Calculated properties

1. MgPSe3, Bi substituting for Se in a sheet, 1 in 24: rev-vdW-DF2 calculated HOMO-LUMO energy gap ΔE_HL 0.375 eV
2. ordered CdS0.2Se0.8 (I-4, tetragonal), neutral Cu_i, 30-atom cell, chemical potentials of the pure elements: r2SCAN+D3(BJ)-ATM (remark: doubtful: it includes the strain energy of another functional's geometry) ΔE_f 2.01 eV
3. ZrS2I2 (P-1, triclinic), sheet, 1-layer-thick film: r2SCAN+D3(BJ)-ATM electron affinity 4.55 eV
4. GaSiGe2C3N (Pm, monoclinic): PET-OMAD-S (machine-learned potential) polycrystalline longitudinal sound velocity 8.361 km s⁻¹, speed of sound (shear waves, polycrystal) 5.132 km s⁻¹, Debye temperature from elastic constants 750.1 K